Q: What does a mean-field microkinetic model on rev-vdW-DF2 (worse than guessing on published processes) give for thermal ALD of Mo on Mo(110) from MoH2(EtCp)2, then O2, then H2 (doses: 10 Pa for 2 s then 100 Pa for 10 s then 100 Pa for 10 s, with 5 s purges) (remark: this model missed its lab check; the precursor already loosens a ligand as it lands; the model has no sink for the precursor's carbon, so any that stays limits growth; no sign that the precursor is stable; saturation is unsure, as dense layers rebuild the surface; rests on which adsorbates are assumed to crowd each other; the precursor may go on decomposing, so the real window may end far lower; the film may be impure)?
A: The T_max of the ALD window (temperature scan from 50 to 400 °C) is 400 °C.

Q: What does optB88-vdW//rev-vdW-DF2 give for the (100) surface of WSi₂ (No. 139) (axes: 3.2 × 3.2 × 7.9 Å) (remark: not checked against measurements)?
A: The surface energy γ is 2.66 J m-2.

Task: estimate the LAK on r2SCAN geometries result for an O atom (bonded to 3 Ga; 3.88 Å from the defect) (the lower in coupling of 2 such) at interstitial H (charge +1; as a hydroxyl; nearest metals In at 2.4 Å, Ga at 2.5 Å, Ga at 2.6 Å, Ga at 2.8 Å and Ga at 3.0 Å) in amorphous In-Ga-Zn oxide (In:Ga:Zn = 1:4:1) (remark: such values missed their lab check; a learned potential made the glass).
Answer: C_Q (e²qQ/h) of ¹⁷O 4.60 MHz

Q: What does LC-ωPBE-D3(BJ)/SMD//B3LYP-D4 give for the aqueous cleavage of the Si-Ge bond of SiH(GeH3)F-GeH3 (a cluster model of SiGe) by F⁻ (3 further explicit waters, etchant at 1 mol/L, associative path) (remark: this method missed its lab check)?
A: The product-complex free energy at 25 °C, referenced to the free reactants is -69.7 kJ/mol.

Q: What does r2SCAN+rVV10 give for ZnO (wurtzite), Mg content 50% of cation sites ((0001) thin film under -2% biaxial strain, one quasirandom Zn₂₄Mg₂₄O₄₈ supercell)?
A: The calculated density is 4.394 g/cm^3, the effective polar phonon frequency perpendicular to c is 476 cm⁻¹ and the ω_eff,∥ of the polar phonons (∥ c) is 450 cm⁻¹.

Q: What does transition-state theory on rev-vdW-DF2//r2SCAN+rVV10 give for the reaction [C6H6N]* + MoO2Cl2 → Cl* + [C6H6N]MoO2Cl at a full inhibitor layer of aniline (bound by aniline + OH* → C6H6N* + H2O; 4.3 per nm²), less one molecule per cell, on non-crystalline InGaZnO₄ with 6.9 surface OH groups per square nanometer (1.16 nm² slab cell, gas phase at 10 Pa) (remark: not checked against measurements; in the adsorbed product the ligand only bridges to the surface; one patch of a glass that a learned potential made; the slab has a lower form; with estimated vibrations)?
A: The Arrhenius activation energy for desorption of the gaseous product at 400 °C is 0.94 eV and the lg(k_des/s⁻¹) for gaseous product desorption, T = 400 °C is 10.9.

Q: What does harmonic transition-state theory on rev-vdW-DF2 give for Ta(CH₃)Cl₂(a) → Ta(CH₃)Cl(a) + Cl(a) on the Al-terminated (110) face of Al₃Ta (remark: this method missed its lab check on barriers)?
A: The lg(k_fwd/s⁻¹) at 200 °C is 8.0, the lg(k_fwd/s⁻¹) at 300 °C is 8.9, the lg(k_fwd/s⁻¹) at 400 °C is 9.6 and the base-10 logarithm of the per-site reverse rate constant in s⁻¹ at 300 °C and unit coverages is 9.7.

Q: What does CCSD(T)//ωB97X-D3(BJ) give for the gas-phase dissociative ionization e⁻ + SiH2FCl → SiHFCl⁺ + H + 2 e⁻ (remark: not checked against measurements)?
A: The 0 K thermochemical limit for the reaction is 12.02 eV.

Task: estimate the r2SCAN+rVV10 result for the reaction Si* + Hacac(g) → Si(acac)* + H* (on O) at a top Si atom (originally bonded to 4 O) on amorphous SiO₂ containing 1.4 free OH per nm² (cell area 1.45 nm²) (remark: not checked against measurements; one patch of a glass that a learned potential made; the site is in a strained three-membered ring; the surface is metastable, as it has a lower form).
Answer: ΔE_rxn for the ligand-uptake step -1.56 eV

Task: estimate the B2GP-PLYP-D3(BJ)//ωB97X-D3(BJ) result for the gas-phase dissociative ionization e⁻ + TaEtCl4 → TaCl4⁺ + C2H5 + 2 e⁻ (remark: not checked against measurements).
Answer: 0 K thermochemical limit for the reaction 9.34 eV

Q: What does PBE0-D3(BJ) give for the gas-phase reaction MgCp2(C2H4) → MgCp2 + C2H4 (remark: not checked against measurements; a ligand is only loosely held)?
A: The bond dissociation enthalpy, ΔH_298 is 5.9 kJ/mol and the ΔS of reaction at T = 298 K and p = 1 bar is 104 J/(mol K).

Q: What does r2SCAN on HSE06 geometries give for a vacancy on the Si sublattice in zircon-type ZrSiO₄ (charge -1, spin 1/2, about C1 symmetry, nucleus: Zr with 8 O at 2.10 to 2.28 Å, 3.1 Å from the atom with the most spin) (remark: the state is in doubt; the isotropic part lacks core polarization; in a test radical the isotropic part was over 25% off the all-electron value)?
A: The ⁹¹Zr anisotropic hyperfine coupling constant b (A∥ = a + 2b) is -0.63 MHz.